DFT results

When TaVO5 in I4mm is calculated with DFT (LDA) (remark: doubtful: the gap is so narrow that the bands may be crossed or inverted), the calculated band gap is 0.1 eV.
We ran GW (G0W0 from LDA) on CsCl-type ClRb (+1% biaxial strain in (110), no Poisson relaxation) and found that its calculated band gap is 7.6 eV. In the lab, unstrained ClRb (rocksalt, Fm-3m) shows a band gap of 8.2 eV (80 K, direct, Γ15(3/2)-Γ1 interband threshold, optical absorption).
We ran HSE06+D3(BJ) on a 2D sheet of Hf3S8Ti (-2% equibiaxial in-plane strain) and found that its calculated band gap is 1.2 eV.
When AlLuO8Ta2 in P2 is calculated with DFT-PBE, the calculated band gap is 3.6 eV.
When ZB AsGa (ε_[111] = -1.5%, uniaxial) is calculated with revPBE (remark: doubtful: the gap is so narrow that the bands may be crossed or inverted), the calculated band gap is 0.1 eV. Measurements on unstrained AsGa (sphalerite, F-43m) find a band gap of 1.42 eV (298 K).
We ran DFT-PBE on CdS2Zn in P4/mmm and found that its calculated band gap is 0.0 eV.
We ran DFT-PBEsol on MgSnP2C2 in Pmm2 and found that its calculated band gap is 0.0 eV.
When cubic O3PbZr is calculated with DFT-HSE06, the calculated band gap is 3.5 eV.
We ran DFT-r2SCAN on BBaCuLaO5 in P4bm (+3% [001]/[100] shear strain) and found that its calculated band gap is 0.0 eV.
When wurtzite AlP in P63mc is calculated with GW (G0W0 from PBEsol), the calculated band gap is 2.7 eV. When AlP (F-43m) is measured, the band gap is 2.4 eV (300 K).
We ran GLLB-SC on Al2Se3 in R3 and found that its calculated band gap is 2.7 eV. As measured, Al2Se3 (defect wurtzite, P63mc) has a band gap of 3.1 eV (300 K).
We ran DFT-PBEsol on D022-TiGa3 in I4/mmm (-3% uniaxial strain along [110]) and found that its calculated band gap is 0.0 eV. When unstrained TiGa3 (tetragonal, I4/mmm) is measured, the band gap is 0 eV (a metal, no gap).
We ran LDA (VWN) on NiSiV in F-43m (+4.5% equibiaxial strain in (111)) and found that its calculated band gap is 0.0 eV.
When GeMoSi5W2 in Cm is calculated with DFT (LDA), the calculated band gap is 0.0 eV.
We ran HSE06+D3(BJ) on O4ScTa in Pnc2 (ε_[001] = -0.8%, uniaxial) and found that its calculated band gap is 5.2 eV.
When S3SeSnW in P3m1 (-1% equibiaxial strain in (0001)) is calculated with r2SCAN+rVV10, the calculated band gap is 0.0 eV.
When BrLuPSn in R3m (ε_[0001] = -1.5%, uniaxial) is calculated with DFT-PBE, the calculated band gap is 0.0 eV.
When B2InMn2 in Cmmm (at the lattice parameters of Mn2AlB2) is calculated with DFT-PBE, the calculated band gap is 0.0 eV.
When BGaN2 in P-6m2 is calculated with DFT-HSE06, the calculated band gap is 2.7 eV.
When InNbO6Pb2 in Amm2 (-1% equibiaxial strain in (100)) is calculated with DFT-PBE, the calculated band gap is 2.8 eV.
We ran PW91 on Li2TaSbO6 in R3 and found that its calculated band gap is 3.0 eV.
We ran PBE0@PBE on AgCl6Cs2La in Fm-3m and found that its calculated band gap is 6.0 eV.
When MgCdZnO3 in P3m1 (+2% biaxial strain in the (11-20) plane) is calculated with DFT (LDA), the calculated band gap is 0.8 eV.
We ran DFT-PBEsol on MnFe3 in Pm-3m (+1.5% biaxial strain in the (001) plane) (remark: doubtful) and found that its calculated band gap is 0.0 eV.